| Crystal | Space group | Method | Bulk modulus [GPa] |
|---|---|---|---|
| CsKLiAlH₆ | F4̄3m | SevenNet-0+D3(BJ) (machine-learned potential) | 21 |
| Ba₂SrCa | F4̄3m | PET-MAD-S 1.6 (machine-learned potential) | 11 |